Simulation summary

We ran PBE+D3 on In2AlP2As(010) (Cm) (film thickness 6.2 Å) and found that its ionisation energy is 5.2 eV.

We ran WC on a neutral vacancy on the barium sublattice in ordered Ba0.5Sr0.5ZnGe (P-6m2) (24-atom supercell, referenced to the pure elements) (remark: doubtful: it includes the strain energy of another functional's geometry) and found that its E_f is 3.3 eV.

When Ga3AlN4 (Pm) is calculated with GFN1-xTB (tight binding), the average volume per atom is 13 Å3/atom.

We ran HSE06 hybrid DFT on Be3La2As2P2 (Amm2) and found that its computed energy band gap is 0.0 eV.

When a neutral vacancy on the nitrogen sublattice (next to 1 B) in AlBN2 (R3m) (periodic cell with 28 atoms) is calculated with DFT-LDA, the net magnetic moment of the simulation cell (spin only) is 1 μB and the maximum atom-resolved spin moment is 0.130 μB.

We ran DFT (PBE) on NaAu2 (I41/amd) (-0.5% biaxial strain in the (001) plane) and found that its electronic density of states near the Fermi level (within about 0.4 eV) is 0.271 states/eV per atom.

When ordered AlP0.5As0.5 (Pmc21) is calculated with DFT (PBE), the unit-cell edge length a is 3.964 angstrom, the unit cell dimension b is 6.866 angstrom, the c is 6.509 angstrom, the ρ is 2.997 g/cm^3, the average nearest-neighbor distance is 2.408 angstrom and the average distance between P and its 4 nearest neighbours is 2.394 angstrom.

We ran DFT (PBEsol) on ordered Ga0.4Al0.6P0.4As0.6 (Cm) and found that its E_f is -0.4 eV atom⁻¹.

We ran DFT (PBE) on defect chalcopyrite ZnGa2Te4 and found that its ρ is 5.370 g/cm^3, its average nearest-neighbor distance is 2.676 angstrom, its unit-cell edge length a is 6.066 angstrom, its c is 12.02 angstrom and its average distance between Ga and its 4 nearest neighbours is 2.675 angstrom. In experiments on it, the density is 5.67 g/cm³ (defect chalcopyrite, structure assignment uncertain) and a = 5.937, c = 11.87 Å (defect chalcopyrite, 298 K, structure uncertain).

We ran DFT (PBEsol) on a (101) film of MnFe (thickness ≈ 8 Å, indexed as {111} in the underlying cubic cell, Pd substituted for the outermost Mn) (remark: doubtful: the cells may be in different spin or electronic states, so their differences needn't come from the stated change) and found that its net magnetic moment μ is 0.6 μ_B/atom.

When In2GaSb3 (P3m1) is calculated with DFT (PBE) (remark: doubtful), the electronic density of states near the Fermi level (within about 0.4 eV) is 0.070 states/eV per atom.

When wurtzite SnC (P63mc) is calculated with DFT (PBEsol), the average volume per atom is 16 Å3/atom.